Computed values

r2SCAN gives interstitial C paired with W substituting for Mo in Mo [Im-3m] (separated by 3.94 Å, 1 host atom adjacent to both, 6 Mo around C, 108-site supercell) a shortest carbon-molybdenum distance of 1.95 Å.